| Compound | Symmetry | Case | Theory | Average binding energy of the Li atoms [eV per atom] | Average open-circuit voltage (OCV) for full lithium removal [V] | Li-induced volumetric strain with respect to the empty framework [%] | Energy above competing phases after complete Li removal [meV/atom] | V<sub>avg</sub> for complete Li removal [V] |
|---|---|---|---|---|---|---|---|---|
| LiMn<sub>2</sub>AsO<sub>6</sub> | R3, no. 146 | element: Li | r2SCAN+U | 4.08 | 4.08 | 5.3 | 78 | 4.08 |